First-principles data

tetragonal dititanium nitride [P42/mnm], vacancy-mediated Al diffusion, substituting for Ti, as a complex with a vacant Ti site | r²SCAN (remark: not checked against measurements) | binding energy of the solute–vacancy pair (positive values mean binding) 0.31 eV